First-principles data

* Ba2MnTaO6 (I4/mmm): PBE+U largest atomic spin magnetic moment 3.840 μB
* KBeP (P63/mmc): DFT (PBEsol) harmonic average of the effective mass of holes over crystal directions 0.408 mₑ
* Rh5Pt (P-62m): HSE06 hybrid DFT formation enthalpy 0.11 eV/atom
* CsY2Br7 (Cmmm): DFT (PBEsol) average electron effective mass 0.87 mₑ
* trigonal In2CoAu3Sn3 (P3m1, trigonal): HSE06 hybrid DFT (remark: not the ground state) calculated VBM–CBM gap 0.00 eV
* orthorhombic TiTaGe2Si2 (F222, orthorhombic): r2SCAN meta-GGA density 7.924 g/cm³, average nearest-neighbor distance 2.583 Å, cell length a 4.877 Å, b-axis length 8.465 Å, c 8.736 Å, ⟨d⟩ from the Ta site to its 10 NNs 2.740 Å
* Ca2BiI (R-3m): r2SCAN meta-GGA average volume per atom 36.0 A^3/atom
* hexagonal TaW3Se6Te2 (P-6m2, hexagonal): DFT-LDA density of states within about 0.4 eV of the Fermi energy 0.259 states/eV per atom
* Co2Si (P-62m): r2SCAN meta-GGA reflectance (589 nm) 54.21 %, refractive index at 589 nm 2.839, extinction coefficient k at 589 nm 3.172, refractive index at 193 nm 2.207, extinction coefficient k at 193 nm 1.965
* trigonal BaBiPO6 (P312, trigonal): DD-r2SCANH calculated smallest direct gap 3.768 eV
* Li2CdSiSe3Te (Cm), at 0.5 GPa: HSE06 hybrid DFT calculated VBM–CBM gap 2.39 eV
* chalcopyrite CuGaSe2 (I-42d), +1.2% shear strain between [110] and [001]: HSE06 hybrid DFT calculated VBM–CBM gap 1.37 eV [experiment: unstrained CuGaSe2 (chalcopyrite, I-42d): band gap = 1.68 eV]
* K3Tl2AuO2Te (P-4m2): HISS calculated smallest direct gap 1.704 eV
* monoclinic MnFe6 (C2/m, monoclinic), uniaxial strain ∥ [010]: +2%: N12 (remark: not the ground state; doubtful) calculated VBM–CBM gap 0.00 eV
* rhombohedral TiInCl6 (R-3, rhombohedral): DFT (PBEsol) bulk modulus K 25 GPa
* Ca4AgAu2Bi (R-3m): r2SCAN meta-GGA average volume per atom 26.6 A^3/atom